Al2 As3 Ga1 (Imm2), under 1 GPa / HLE17 / theoretical E_gap 1.85 eV
Mg1 Se1 (Cm) / HSE06 / V/N 26.4 A^3/atom
B4 Co6 Gd1 La1 (P6/mmm) / BEEF-vdW / heat of formation -0.38 eV/atom
Pd5SiP (P4/mmm), on the lattice of Ni5SiP / BLYP / N(E) within ~0.2 eV of E_F 0.382 states/eV per atom
Cd1 Hg1 Mg1 Te4 Zn1 (Cm) / PET-OMat-S (machine-learned potential) / heat of formation -0.48 eV/atom
R-phase BiFeO3 / DSH / theoretical direct band gap 4.522 eV / largest atomic spin magnetic moment 4.334 μ_B [measured: ordered moment = 3.75 μB (R3c, for Fe)]
Ag1 In1 S1 Se1 (I212121) / PET-OMat-S (machine-learned potential) / highest phonon frequency at q = 0 for the cell used in the calculation 284.6 cm-1 / mixing energy relative to AgInSe2 and AgInS2 in the I-42d structure 3.018 meV/atom
Bi2 Co2 Ti1 V1 (P-4m2), in the TiVCo2Sb2 lattice / MS0 / net magnetization 0.17 μB per atom
V2Au (C2/m), -2.4% uniaxial strain along [001] / HSE06 / theoretical E_gap 0.00 eV
C2 Ga1 In1 Mn6 (Fm-3m), -1% uniaxial strain parallel to [001] / PBEsol+DMFT / highest long-lived on-site d-electron moment in the paramagnetic (PM) phase 2.613 μ_B / highest instantaneous on-site magnetic moment of the d electrons 3.046 μ_B
Ag4InGa3Sb4 (Pm) / HSE06 / theoretical E_gap 0.00 eV
Mg1 N1 Zr3 (Pmmm), -1.2% uniaxial strain parallel to [100] / r2SCAN+rVV10 / theoretical E_gap 0.00 eV